{"compound": "Mn2CoGe", "space_group": "P4/mmm", "method": "HSE03", "remark": "doubtful: it relaxed to a cell whose proportions differ from the given one's by over 8%", "DOS within ~0.2 eV of E_F [states/eV per atom]": 0.333, "electron spin polarization in an energy window around E_F [%]": -18.91, "highest spin magnetic moment among all atomic sites [μ_B]": 4.206}